{"compound": "cubic Bi₁₂SnIr₄", "space_group": "Im-3, no. 204", "method": "r2SCAN+rVV10", "number of electrons in occupied 5d states per Ir atom": 8.2, "occupied Ir 5d band centre relative to EF [eV]": -2.83, "number of electrons in occupied 5s states per Sn atom": 1.9, "occupied Sn 5s band centre relative to EF [eV]": -6.82, "number of electrons in occupied 5p states per Sn atom": 2.1, "occupied Sn 5p band centre relative to EF [eV]": -2.70}